First-principles data

r2SCAN meta-GGA gives SnTe [Pnma] (+0.5% uniaxial strain along [010]) a computed bandgap energy of 0.33 eV. As measured, unstrained SnTe (phase not stated) has a band gap of 0.3 eV (4 K, approximate). HSE06 hybrid DFT gives Ca₂LaIn₉ [I4/mmm] (I4/mmm order with 67% unlike pairs) a computed bandgap energy of 0.00 eV.